DFT results

* rock-salt nickel oxide(110), 4.5 Å film: DFT-PBE (remark: not the ground state; doubtful) mean NN distance 1.983 Å, film thickness (nucleus to nucleus) 2.785 Å
* epsilon-iron monosilicide(001), 13.3 Å film: DFT-PBEsol (remark: doubtful) mean NN distance 2.267 Å, film thickness (nucleus to nucleus) 11.73 Å, separation of the closest pair of atoms 2.249 Å
* In<sub>2</sub>BrI(110) in Amm2, 9.8 Å film: DFT-PBEsol mean NN distance 3.036 Å, film thickness (nucleus to nucleus) 8.296 Å, separation of the closest pair of atoms 2.896 Å
* WSSe in P-3m1, sheet, 2 layers: PBE+D3(BJ) mean NN distance 2.453 Å, geometric thickness (center to center of the outermost atoms) 9.445 Å, mean layer spacing 6.127 Å
* Nb<sub>6</sub>AsP<sub>5</sub>(010) in Imm2, 5.0 Å film: DFT-PBEsol mean NN distance 2.463 Å, film thickness (nucleus to nucleus) 3.383 Å, separation of the closest pair of atoms 2.445 Å
* fluorite-type CoSi2 in Fm-3m, (110) surface, 9.4 Å film: DFT-PBEsol mean NN distance 2.293 Å, film thickness (nucleus to nucleus) 7.545 Å, separation of the closest pair of atoms 2.287 Å
* GaAl<sub>2</sub>P<sub>3</sub>(010) in Cc, 5.8 Å film: DFT-PBE mean NN distance 2.354 Å, film thickness (nucleus to nucleus) 4.266 Å, separation of the closest pair of atoms 2.337 Å
* Ga<sub>2</sub>NP(11-20) in P3m1, 3.6 Å film: DFT-PBE mean NN distance 1.961 Å, film thickness (nucleus to nucleus) 2.748 Å, separation of the closest pair of atoms 1.844 Å